Computed values

* amorphous Ga-Zn oxide (Ga:Zn = 1:5), O atom (of those within 4 Å) whose 1s level changes most at an O vacancy (charge +2): LAK with a full core hole on r2SCAN geometries (remark: such values missed their lab check; a learned potential made the glass; some sites include a lasting rearrangement of the glass) O K-edge NEXAFS centroid shift from the defect-free reference at the same atom, averaged over 3 sites with 3 Zn nearest neighbors 0.00 eV, O K-edge NEXAFS centroid shift from the defect-free reference at the same atom, averaged over 7 sites with 4 Zn nearest neighbors -0.01 eV